Simulation summary

## Ni3Co2 [#71]
r²SCAN results
density of electronic states g(E) within roughly 0.2 eV on either side of the Fermi level: 0.784 states/eV per atom
spin polarization near EF: -65.88 %
largest on-site spin moment: 1.936 Bohr magnetons